Computed values

Within DFT-r2SCAN, a neutral oxygen vacancy in orthorhombic ZnTi3O (Cmcm) (μ_O at the O-rich limit) is found to have a defect formation enthalpy ΔHf of 6.3 eV. A neutral oxygen vacancy in monoclinic Cd5HgO6 (C2/m) (8j site at (0.25, 0.33, 0.75), O-rich conditions) was studied in DFT-r2SCAN, where its defect formation enthalpy ΔHf equals 2.1 eV.